DFT results

PBE+D3(BJ) run on 1T-TiSe2 [P-3m1], neutral Se vacancy, 27-atom cell finished: mean radial displacement of the defect's first coordination shell (positive outward) = 0.283 Å, maximum atomic displacement in the host lattice = 0.285 Å
r²SCAN run on trigonal In2AlP2As [P3m1], neutral phosphorus on the indium site (next to 3 As and 1 P), 24 atoms/cell finished: mean radial displacement of the defect's first coordination shell (positive outward) = -0.049 Å, maximum atomic displacement in the host lattice = 0.106 Å
GGA-PBE run on YSc2GaN4 [R3m], neutral Y vacancy, 32-atom cell finished: mean radial displacement of the defect's first coordination shell (positive outward) = 0.120 Å, maximum atomic displacement in the host lattice = 0.139 Å
rev-vdW-DF2 run on 2H-MoTe2 [P63/mmc], neutral vacancy on the molybdenum sublattice, biaxially strained by +1% in the (0001) plane, cell of 24 atoms finished: mean radial displacement of the defect's first coordination shell (positive outward) = -0.058 Å, maximum atomic displacement in the host lattice = 0.074 Å
LDA run on trigonal GeSi2 [P3m1], neutral vacancy on the silicon sublattice (site 3 of 8), 48 atoms/cell finished: mean radial displacement of the defect's first coordination shell (positive outward) = -0.277 Å, maximum atomic displacement in the host lattice = 0.692 Å
GGA-PBEsol run on tetragonal ordered Mg0.25Zn0.75Te [I-42m], neutral vacancy on the zinc sublattice (site 2 of 2), 32 atoms/cell finished: mean radial displacement of the defect's first coordination shell (positive outward) = -0.186 Å, maximum atomic displacement in the host lattice = 0.199 Å
GGA-PBEsol run on monoclinic Ca2GeO4 [P21/c], neutral germanium on the calcium site (site 2 of 2), 28 atoms/cell finished: mean radial displacement of the defect's first coordination shell (positive outward) = 0.070 Å, maximum atomic displacement in the host lattice = 0.452 Å
GGA-PBE run on cubic YRuBi [F-43m], neutral bismuth on the ruthenium site, 24 atoms/cell finished: mean radial displacement of the defect's first coordination shell (positive outward) = 0.273 Å, maximum atomic displacement in the host lattice = 0.401 Å
GGA-PBEsol run on trigonal Ga2AlN2P [P3m1], neutral vacancy on the gallium sublattice (site 2 of 4), 36 atoms/cell finished: mean radial displacement of the defect's first coordination shell (positive outward) = 0.205 Å, maximum atomic displacement in the host lattice = 0.296 Å
GGA-PBE run on orthorhombic Ga5AlAs6 [C222], neutral vacancy on the arsenic sublattice (next to 4 Ga), 24 atoms/cell finished: mean radial displacement of the defect's first coordination shell (positive outward) = -0.098 Å, maximum atomic displacement in the host lattice = 0.510 Å
PBE+D3(BJ) run on trigonal ordered WSe1.25Te0.75 [P3m1], neutral selenium on the tungsten site (site 2 of 4), 36 atoms/cell finished: mean radial displacement of the defect's first coordination shell (positive outward) = 0.171 Å, maximum atomic displacement in the host lattice = 0.337 Å
GGA-PBE run on TaNbP2 [Imm2], neutral Nb-on-P antisite (next to 2 Nb and 4 Ta), 36-atom cell finished: mean radial displacement of the defect's first coordination shell (positive outward) = 0.124 Å, maximum atomic displacement in the host lattice = 0.241 Å
GGA-PBEsol run on monoclinic ordered GaAs0.8Sb0.2 [Cm], neutral vacancy on the arsenic sublattice (site 4 of 4), 30 atoms/cell finished: mean radial displacement of the defect's first coordination shell (positive outward) = -0.351 Å, maximum atomic displacement in the host lattice = 0.481 Å
GGA-PBEsol run on rhombohedral InGaAl2O6 [R3], neutral gallium on the aluminum site (site 2 of 2), 40 atoms/cell finished: mean radial displacement of the defect's first coordination shell (positive outward) = 0.050 Å, maximum atomic displacement in the host lattice = 0.062 Å
GGA-PBEsol run on CsMn2P2 [I4/mmm], neutral Cs vacancy, 25-atom cell finished: mean radial displacement of the defect's first coordination shell (positive outward) = -0.029 Å, maximum atomic displacement in the host lattice = 0.174 Å
LDA run on orthorhombic Al3AsSb2 [Imm2], neutral vacancy on the antimony sublattice, 30 atoms/cell finished: mean radial displacement of the defect's first coordination shell (positive outward) = -0.328 Å, maximum atomic displacement in the host lattice = 0.694 Å
r²SCAN run on orthorhombic CdZn2O3 [Cmc21], neutral vacancy on the oxygen sublattice (site 2 of 3), 24 atoms/cell finished: mean radial displacement of the defect's first coordination shell (positive outward) = -0.135 Å, maximum atomic displacement in the host lattice = 0.442 Å
r²SCAN run on rhombohedral NaYS2 [R-3m], neutral vacancy on the sodium sublattice, 28 atoms/cell finished: mean radial displacement of the defect's first coordination shell (positive outward) = 0.048 Å, maximum atomic displacement in the host lattice = 0.049 Å
r²SCAN run on C54 TiGe2 [Fddd], neutral Ti vacancy, 36-atom cell finished: mean radial displacement of the defect's first coordination shell (positive outward) = -0.045 Å, maximum atomic displacement in the host lattice = 0.131 Å
GGA-PBEsol run on β-Si3N4, neutral vacancy on the silicon sublattice, 28 atoms/cell finished: mean radial displacement of the defect's first coordination shell (positive outward) = 0.108 Å, maximum atomic displacement in the host lattice = 0.161 Å
PBE+D3(BJ) run on ZrSnSe4 [P-3m1], neutral Sn vacancy, 24-atom cell finished: mean radial displacement of the defect's first coordination shell (positive outward) = -0.265 Å, maximum atomic displacement in the host lattice = 1.498 Å
GGA-PBE run on monoclinic SnGe4SiN8 [C2/m], neutral silicon on the germanium site (6-fold site), 28 atoms/cell finished: mean radial displacement of the defect's first coordination shell (positive outward) = -0.069 Å, maximum atomic displacement in the host lattice = 0.076 Å
GGA-PBE run on Ba3HfTi2O9 [Pmm2], neutral O vacancy (site 3 of 6), 30-atom cell finished: mean radial displacement of the defect's first coordination shell (positive outward) = 0.312 Å, maximum atomic displacement in the host lattice = 0.312 Å
r²SCAN run on rhombohedral BiSb7 [R3m], neutral vacancy on the antimony sublattice (site 1 of 3), 32 atoms/cell finished: mean radial displacement of the defect's first coordination shell (positive outward) = -0.340 Å, maximum atomic displacement in the host lattice = 0.584 Å
rVV10 run on triclinic ordered PtS0.4Se1.6 [P1], neutral vacancy on the sulfur sublattice (site 2 of 2), 30 atoms/cell finished: mean radial displacement of the defect's first coordination shell (positive outward) = 0.013 Å, maximum atomic displacement in the host lattice = 0.118 Å
PBE+D3(BJ) run on trigonal Ga8Te3Se3S2 [P3m1], neutral vacancy on the selenium sublattice (site 2 of 3), 48 atoms/cell finished: mean radial displacement of the defect's first coordination shell (positive outward) = -0.326 Å, maximum atomic displacement in the host lattice = 0.326 Å
r²SCAN run on tetragonal Sr2NbTiO6 [P4/mmm], neutral vacancy on the oxygen sublattice (next to 2 Ti), 30 atoms/cell finished: mean radial displacement of the defect's first coordination shell (positive outward) = 0.045 Å, maximum atomic displacement in the host lattice = 0.112 Å
r²SCAN run on hexagonal TaW2C3 [P-6m2], neutral tantalum on the tungsten site, 24 atoms/cell finished: mean radial displacement of the defect's first coordination shell (positive outward) = 0.032 Å, maximum atomic displacement in the host lattice = 0.036 Å
GGA-PBE run on trigonal Ga2AlN3 [P3m1], neutral vacancy on the aluminum sublattice (site 2 of 2), 36 atoms/cell finished: mean radial displacement of the defect's first coordination shell (positive outward) = 0.294 Å, maximum atomic displacement in the host lattice = 0.304 Å
r²SCAN run on V2AlC MAX phase [P63/mmc], neutral Al-on-V antisite, 32-atom cell finished: mean radial displacement of the defect's first coordination shell (positive outward) = 0.031 Å, maximum atomic displacement in the host lattice = 0.043 Å
GGA-PBE run on orthorhombic Rb2Bi3 [Fmmm], neutral vacancy on the rubidium sublattice (8-fold site), 30 atoms/cell finished: mean radial displacement of the defect's first coordination shell (positive outward) = -0.011 Å, maximum atomic displacement in the host lattice = 0.220 Å
GGA-PBE run on A15 V3Si [Pm-3n], neutral vanadium on the silicon site, 32 atoms/cell finished: mean radial displacement of the defect's first coordination shell (positive outward) = 0.013 Å, maximum atomic displacement in the host lattice = 0.017 Å